Calculated properties

Crystal  Case  Functional  Remark  Result
Y,V-codoped polar orthorhombic Hf$_{0.5}$Zr$_{0.5}$O$_{2}$ (Pca2₁) with 9.38% Y and 9.38% V on the cation sites  no applied stress, one SQS realization with cell contents Hf$_{13}$Zr$_{13}$Y$_{3}$V$_{3}$O$_{64}$  r2SCAN+rVV10  the polar phase is strongly distorted  average QTAIM atomic charge of Y 2.25 e; average QTAIM atomic charge of Hf 2.73 e; average QTAIM atomic charge of Zr 2.69 e; average QTAIM atomic charge of V 2.36 e; average QTAIM atomic charge of O -1.32 e
Pca2₁ HfO$_{2}$ with 3.12% Y on cation sites and 1.56% H on anion sites  no applied stress, one SQS realization with cell contents Hf$_{31}$YO$_{63}$H  r2SCAN+rVV10  -  average QTAIM atomic charge of Y 2.23 e; average QTAIM atomic charge of Hf 2.73 e; average QTAIM atomic charge of O -1.37 e; average QTAIM atomic charge of H -0.66 e
cation-anion co-doped m-ZrO$_{2}$ (P21/c), Y on 3.12% of cation sites, H on 1.56% of anion sites  no applied stress, one SQS realization with cell contents Zr$_{31}$YO$_{63}$H  r2SCAN+rVV10  -  average QTAIM atomic charge of Y 2.22 e; average QTAIM atomic charge of Zr 2.68 e; average QTAIM atomic charge of O -1.34 e; average QTAIM atomic charge of H -0.64 e